| crystal | space group | case | method | result |
|---|---|---|---|---|
| SrCuRhSb2 | P4/nmm, No. 129 | (100) surface, slab thickness = 9.1 Å | WC | surface energy per unit area 0.89 J/m2 |
| HfNbS2Te2 | P2/m, No. 10 | ultrathin sheet, layer number N = 1 | DFT-LDA | density of states N(E) averaged over approximately EF ± 0.2 eV 0.606 states/eV per atom |